DFT results

Sc2MnZn6 (space group P-3m1)
functional: r2SCAN
largest magnetic moment from the spin density integrated over an atomic sphere: 3.62 Bohr magnetons